SiO adsorbed on Al-terminated RuAl(100) / optB88-vdW//rev-vdW-DF2 (remark: the same calculation in rev-vdW-DF2 missed its lab check) / adsorption energy (negative if bound) -2.52 eV / formation energy (against H2O(g), SiH4(g) and H2(g)) -1.29 eV